Calculations on Si₂Ge in P6₃/mmc (lattice fixed to that of Ni₂Ge) with LAK yield a near-Fermi-level density of states (DOS, window half-width ≈ 0.2 eV) of 0.369 states/eV per atom. With rev-vdW-DF2, we obtain for HfZrRu₂N₄ (hafnium zirconium ruthenium nitride) in P3m1 a near-Fermi-level density of states (DOS, window half-width ≈ 0.2 eV) of 0.398 states/eV per atom.